Calculated properties

Crystal, Symmetry, System, Method, Remark, Result
monoclinic InGaZnO4, "P2/m, no. 10", "nearest-neighbor F_i–Mg_Zn pair, Ga and Zn ordered in rows, charge 0, spin 1/2, about C1 symmetry, nucleus: In with 6 O at 2.16 to 2.23 Å, 5.09 Å from the atom with the most spin", HSE06, "a lower, rearranged state exists; the isotropic part lacks core polarization", isotropic ¹¹⁵In hyperfine coupling a -6.57 MHz; axial ¹¹⁵In hyperfine coupling b (A∥ = a + 2b) -0.14 MHz
gas-phase dissociative ionization e⁻ + SnCl2(OtBu) → SnCl2⁺ + OtBu + 2 e⁻, -, -, B2GP-PLYP-D3(BJ)//ωB97X-D3(BJ), not checked against measurements, thermochemical threshold energy at 0 K 11.43 eV
clean Cu(111), -, "RuO4 adsorbed on a full inhibitor layer of butylphosphonic acid (bound by BuPO3H2 → PC4H10O3* + ½ H2; 5.4 per nm²), less one molecule per cell,, A = 1.48 nm² per cell", transition-state theory on rev-vdW-DF2//r2SCAN+rVV10, "not checked against measurements; it binds more strongly between the inhibitors; the adsorbed precursor is ionized, so this holds only at about one per cell; the reference layer relaxed to a lower form; with estimated vibrations", Arrhenius activation energy of molecular desorption (250 °C) 0.52 eV; log10 of the rate constant of molecular desorption in s⁻¹ (150 °C) 9.2; log10 of the rate constant of molecular desorption in s⁻¹ (250 °C) 10.4; log10 of the rate constant of molecular desorption in s⁻¹ (350 °C) 11.2
bare TiN(100), -, "reaction Ru(EtCp)(dmpd) → C14H19Ru* + H* (by C-H scission, with the H going to the surface's N; Ru(EtCp)(dmpd) = (2,4-dimethylpentadienyl)(ethylcyclopentadienyl)ruthenium), 1.16 nm² cell, gas at 10 Pa", transition-state theory on r2SCAN+rVV10, "this method missed its lab check on sticking probabilities; the product can fall back, so it assumes a further step that takes 1 s; with estimated vibrations", "log10 of the net rate per site in s⁻¹, ignoring competing reactions (150 °C) -9.0; log10 of the net rate per site in s⁻¹, ignoring competing reactions (250 °C) -9.9; log10 of the net rate per site in s⁻¹, ignoring competing reactions (350 °C) -10.5; log10 of the net rate per site in s⁻¹, ignoring competing reactions (450 °C) -10.9"
2H-MoS2, -, point defect Ga_Mo, r2SCAN+rVV10 with HSE06 band edges, a charge may not be stable; a lower state may be missing; this method missed its lab check, transition level above valence band (-2/-3) 1.44 eV; transition level below conduction band (-2/-3) 0.04 eV
amorphous Si3N4 with 4.3 NH2 and 4.3 NH per nm², -, "reaction [C11H19O2]* + RuO4 → [C11H19O2]O2RuO2* at a full inhibitor layer of 2,2,6,6-tetramethyl-3,5-heptanedione (enol) (bound by Hthd + NH2* → C11H19O2* + NH3; 1.7 per nm²), 1.16 nm² cell, gas at 10 Pa", transition-state theory on rev-vdW-DF2//r2SCAN+rVV10, not checked against measurements; its edge-sharing tetrahedra may be unusually reactive; one patch of a glass that a learned potential made; the slab has a lower form; with estimated vibrations, log10 of the reverse rate constant in s⁻¹ (250 °C) 3.1
gas-phase reaction Hf(NHEt)(NMe2)3 → Hf(NH2)(NMe2)3 + C2H4, -, -, CCSD(T)//PBE0-D3(BJ), not checked against measurements, activation enthalpy at 298 K (one step) 274.9 kJ/mol
Ca-doped monoclinic Hf0.5Zr0.5O2 (P21/c) with Ca on 3.12% of cation sites and charge-compensating vacancies on 1.56% of O sites, -, "lattice-matched to the polar phase's (111) plane under -1% biaxial strain, own minimum-energy orientation, cation disorder from a single Zr16Hf15CaO63 SQS", r2SCAN+rVV10, the monoclinic phase is strongly distorted, mean Born effective charge of Ca 2.56 e; mean Born effective charge of Hf 5.19 e; mean Born effective charge of Zr 5.27 e; mean Born effective charge of O -2.62 e
SiCl* → Cl* + Si* on the Si-terminated C54-TiSi2(111) surface, -, -, harmonic transition-state theory on optB88-vdW//rev-vdW-DF2, the same calculation in rev-vdW-DF2 missed its lab check on barriers; the surface itself rearranges, "log10 of the backward rate constant in s⁻¹ (300 °C, per site at unit coverages) 9.5"
charge-compensated Sc-doped tetragonal ZrO2 (P42/nmc) with Sc on 6.25% of cation sites and vacancies on 1.56% of O sites, -, "lattice-matched to the polar phase's (111) plane under -1% biaxial strain, own minimum-energy orientation, cation disorder from a single Zr30Sc2O63 SQS", LDA, the same calculation in r2SCAN+rVV10 missed its lab check, energy relative to the polar Pca21 film -14.7 meV per formula unit
free pair of neutral helium and neon atoms, -, "head-on impact, CM-frame energies, lowest electronic state obtained", scalar-relativistic MP2, the same calculation in r2SCAN missed its lab check on noble gases' repulsion below 80 eV, distance of closest approach (at 1000 eV) 0.139 Å; distance of closest approach (at 3000 eV) 0.0653 Å
one Fe atom on free-standing monolayer h-BN with a four-atom hole (one N and its three neighbours) whose 6 rim atoms each carry one H, -, "where it lands, in a periodic sheet of 74 atoms", HSE06+rVV10 on r2SCAN+rVV10 geometries, -, highest filled level relative to the vacuum (on the atom's side) -4.45 eV; lowest empty level relative to the vacuum (on the atom's side) -2.23 eV